InGaZnO4 (amorphous), O atom (bonded to 2 In and 1 Ga; 3.38 Å from the defect) at an O vacancy (charge 0; the missing O was bonded to 1 In and 3 Zn; nearest metals Zn at 1.7 Å, Zn at 1.9 Å, In at 2.0 Å, Zn at 2.5 Å and Ga at 3.5 Å) by LAK on r²SCAN geometries (remark: such values missed their lab check; a learned potential made the glass; it may ionize in a larger cell; the sign means little, as η is near 1) -> ¹⁷O quadrupole coupling C_Q (eQV_zz/h) 3.25 MHz